Simulation summary

With r2SCAN, we obtain for $\mathrm{Rh_{Ir}}$ in Y$_2$IrSi$_2$ (C2/m) (1 in every 6 substituted) a substitution energy of 0.01 eV. With rVV10, we obtain for $\mathrm{Sb_{Sn}}$ in ZrSnS$_2$Se$_2$ (P$\bar{3}$m1) (1 in every 4 substituted) a substitution energy of 0.91 eV. With HSE06, we obtain for $\mathrm{Pb_{Mo}}$ in Mo$_3$Ni (Pm$\bar{3}$n) (1 in every 24 substituted) (remark: doubtful: it includes the strain energy of another functional's geometry) a substitution energy of 1.70 eV. With optB86b-vdW, we obtain for $\mathrm{Sn_{Ga}}$ in chalcopyrite copper thiogallate (1 in every 8 substituted) (remark: doubtful: it includes the strain energy of another functional's geometry) a substitution energy of 1.69 eV.